First-principles data

| Crystal | System | Functional | Average Z*_Born(O) for directions perpendicular to c [e] | Mean Z*33 of O (3 ∥ c) [e] |
|---|---|---|---|---|
| oxygen-doped wurtzite Al0.75Sc0.25N (6.25% of the anion sites) with 2.08% compensating cation vacancies | (0001) film at 0% biaxial strain, one quasi-random Al35Sc12N45O3 cell | r2SCAN+rVV10 | -2.04 | -2.84 |